HI on Ru(0001) at an initial Cp coverage of 1.9 nm⁻², A = 1.59 nm² by r2SCAN+rVV10//rev-vdW-DF2 (remark: the same calculation in rev-vdW-DF2 missed its lab check on clean surfaces; an adsorbed state may be short-lived; the clean surface's cell may differ in width) -> E_ads − E_ads(clean surface), positive if weaker 0.06 eV